Calculated properties

AlNa3CSe in Ima2, orthorhombic by PBEsol -> E_form -0.15 eV/atom
TaSnS8 in P422 by PET-OMat-S (machine-learned potential) -> E_form -0.26 eV/atom
RbH8InN4 in P4/n, tetragonal by PW91 (remark: doubtful: it includes the strain energy of another functional's geometry) -> E_form -0.29 eV/atom
CoFeB in Ima2 by PET-OMat-S (machine-learned potential) -> E_form -0.29 eV/atom
InB2Sb3 in P-6m2, hexagonal by LDA (remark: doubtful: it includes the strain energy of another functional's geometry) -> E_form 0.61 eV/atom
Fe7Hf6Li16 in Fm-3m, cubic by PBE -> E_form 0.42 eV/atom
BaY2MnO5 in Immm by r2SCAN (remark: doubtful: it includes the strain energy of another functional's geometry) -> E_form -3.21 eV/atom
Al4B2N3P3 in P3m1, trigonal by rev-vdW-DF2 -> E_form -0.50 eV/atom
Ag3Rh3Sb2 in P4mm, tetragonal by PBEsol -> E_form -0.06 eV/atom
NbHfGe2 in R-3m, rhombohedral by r2SCAN -> E_form -0.43 eV/atom
Al3Pd4Si in R3, rhombohedral by PET-MAD-S 1.6 (machine-learned potential) -> E_form -0.84 eV/atom
SbTe3 in R3m, rhombohedral by PET-MAD-S 1.6 (machine-learned potential) -> E_form 0.09 eV/atom